compound, symmetry, system, method, result
zinc germanate, No. 62, -, r2SCAN meta-GGA, "lattice thermal conductivity along the most conductive direction at 300 K (BTE, r2SCAN) 11.77 W/m·K"
2H-tungsten diselenide, -, -, r²SCAN+D4, "lattice thermal conductivity along the most conductive direction at 300 K (BTE, r2SCAN) 56.72 W/m·K"
TlBS2, R-3m, -, r²SCAN+rVV10, "lattice thermal conductivity along the most conductive direction at 300 K (BTE, r2SCAN) 1.36 W/m·K"
pyrochlore lutetium stannate, -, -, r2SCAN meta-GGA, "lattice thermal conductivity along the most conductive direction at 300 K (BTE, r2SCAN) 2.43 W/m·K"
AgMgInS₃, No. 8, -, r²SCAN+rVV10, "lattice thermal conductivity along the most conductive direction at 300 K (BTE, r2SCAN) 2.43 W/m·K"
orthorhombic zinc germanium nitride, -, -, r²SCAN+rVV10, "lattice thermal conductivity along the most conductive direction at 300 K (BTE, r2SCAN) 69.21 W/m·K"
BeCN₂, No. 119, -, r2SCAN meta-GGA, "lattice thermal conductivity along the most conductive direction at 300 K (BTE, r2SCAN) 63.32 W/m·K"
terbium oxyselenide, No. 164, -, r2SCAN meta-GGA, "lattice thermal conductivity along the most conductive direction at 300 K (BTE, r2SCAN) 17.46 W/m·K"
AlSiCN, No. 156, -, r2SCAN meta-GGA, "lattice thermal conductivity along the most conductive direction at 300 K (BTE, r2SCAN) 334.35 W/m·K; increase in κL from natural abundance to isotopically pure at 300 K in r2SCAN 2.6 %"
chalcopyrite copper gallium telluride, No. 122, -, r2SCAN meta-GGA, "lattice thermal conductivity along the most conductive direction at 300 K (BTE, r2SCAN) 11.84 W/m·K"
wolframite-type ScNbO4, P2/c, -, r2SCAN meta-GGA, "lattice thermal conductivity along the most conductive direction at 300 K (BTE, r2SCAN) 10.47 W/m·K"
Mg₃In₂Se₆, No. 146, -, r2SCAN meta-GGA, "lattice thermal conductivity along the most conductive direction at 300 K (BTE, r2SCAN) 4.20 W/m·K"
NaBeSb, P63/mmc, -, r²SCAN+rVV10, "lattice thermal conductivity along the most conductive direction at 300 K (BTE, r2SCAN) 10.60 W/m·K"
Cd2SeS, P3m1, -, r2SCAN meta-GGA, "lattice thermal conductivity along the most conductive direction at 300 K (BTE, r2SCAN) 8.08 W/m·K"
Na2ZnSnO4, Pc, "temperature: 300, grain: 20", r2SCAN meta-GGA, "lattice thermal conductivity along the most conductive direction at 300 K (BTE, r2SCAN) 7.49 W/m·K; mean κ_lat at 300 K with no phonon–isotope scattering (r2SCAN phonon BTE) 6.79 W/m·K; Γ_4ph/Γ_total of heat-carrying phonons at 300 K (r2SCAN, BTE) 8.2 %; cutoff MFP giving half of the total lattice thermal conductivity at 300 K by the BTE with the r2SCAN meta-GGA 48.5 nm; aa component of the lattice thermal conductivity tensor at 300 K (BTE with r2SCAN force constants) 7.38 W/m·K; lattice contribution to the thermal conductivity along b at 300 K (Boltzmann transport, r2SCAN meta-GGA) 5.71 W/m·K"
HgBeS₂, No. 122, -, r2SCAN meta-GGA, "lattice thermal conductivity along the most conductive direction at 300 K (BTE, r2SCAN) 2.13 W/m·K; increase in κL from natural abundance to isotopically pure at 300 K in r2SCAN 0.5 %"